With RPBE on rescaled rev-vdW-DF2 geometries, we obtain for O in place of one Si atom 0.7 Å below the Si/Ti-terminated TiSi(210) surface (axes b < c < a, O relaxes off the site) (remark: the same calculation in rev-vdW-DF2 missed its lab check on pure metals) an E_f(O_Si) referenced to H2O(g) − H2(g) and solid Si of 0.62 eV and a segregation energy E_seg with respect to the same type of site at a depth of 5.0 Å (negative if this site is favoured) of -0.41 eV.
Calculations on the reaction RuCpEt(CO)2 → Ru(C5H5)Et(CO)* + CO* (RuCpEt(CO)2 = dicarbonyl(cyclopentadienyl)(ethyl)ruthenium) on clean (110) facet of W (1.13 nm² slab cell, gas phase at 10 Pa) with transition-state theory on optB88-vdW//r2SCAN+rVV10 (remark: r2SCAN+rVV10 missed its lab check on sticking probabilities; a higher saddle may lie on the way; an unconfirmed saddle; with estimated vibrations) yield a log10 of the net turnover frequency in s⁻¹ at 150 °C, neglecting competing reactions of 4.2, a log10 of the net turnover frequency in s⁻¹ at 250 °C, neglecting competing reactions of 4.1, a log10 of the net turnover frequency in s⁻¹ at 350 °C, neglecting competing reactions of 4.0 and a log10 of the net turnover frequency in s⁻¹ at 450 °C, neglecting competing reactions of 3.7.
Calculations on the reaction CH3CH(CH3)CHC(CH3)CH3* → CH3C(CH3)CHC(CH3)CH3* + H* on Ru(0001) with r2SCAN+rVV10//rev-vdW-DF2 (remark: not checked against measurements) yield a reaction energy at infinite separation of the adsorbed species of -0.62 eV.
With B2GP-PLYP-D3(BJ)//ωB97X-D3(BJ), we obtain for gaseous ZnMeEt (name: ethyl(methyl)zinc) a vertical IP of 8.93 eV.
With transition-state theory with Eckart tunneling on PW6B95-D3(BJ)//ωB97X-D3(BJ), we obtain for the gas-phase reaction Al(CH3CH(CH3)O)(CH3)2 + SiH3OH → Al(CH3CH(CH3)O)(OSiH3)(CH3) + CH4 (second reactant: a molecular model of a lone silanol, in its smallest model; surface modeled: silica) (remark: not checked against measurements; overstated, as the saddle lies below the reactants) a log10(k∞/cm³ molecule⁻¹ s⁻¹) at 100 °C of -13.5, a log10(k∞/cm³ molecule⁻¹ s⁻¹) at 200 °C of -14.0, a log10(k∞/cm³ molecule⁻¹ s⁻¹) at 300 °C of -14.3 and a log10(k∞/cm³ molecule⁻¹ s⁻¹) at 400 °C of -14.5.
With optB88-vdW//r2SCAN+rVV10, we obtain for the reaction O-H* + Mo(PhEt)2 → O-Mo(PhEt)(PhEt·H)* (Mo(PhEt)2 = bis(ethylbenzene)molybdenum) at a full inhibitor layer of trimethoxy(propyl)silane (bound by Si(nPr)(OMe)3 + H* → SiC5H13O2* + CH4O; 2.8 per nm²), less one molecule per cell, on amorphous SiO2 with 4.1 OH per nm² (1.45 nm² cell) (remark: not checked against measurements; a spectator ligand has slipped on or left its metal; one patch of a glass that a learned potential made; the slab has a lower form) a ΔE_rxn (separated reactants → adsorbed products) of -0.18 eV.
Calculations on the gas-phase bond fission of SiFClBrI yielding SiFClBr + I with CCSD(T)//ωB97X-D3(BJ) (remark: not checked against measurements) yield a BDE(0 K) of 3.12 eV.
Calculations on a ferroelectric Pca2_1 Hf0.5Zr0.5O2(001) film sandwiched between Ta-terminated TaN(111) electrodes under short-circuit conditions (8 cation planes thick, ordered alloy, rock-salt TaN strained to fit the film, abrupt single-domain model, polarization counted from cubic fluorite, polarized from bottom to top, with one O vacancy in the outermost layer at the top interface, one per 79 Å², neutral cell) with LDA on r2SCAN+rVV10 geometries (remark: not checked against measurements; an electrode reconstructed) yield an uncorrected E_form per vacancy with μ set by O2 at 0 K of 4.82 eV.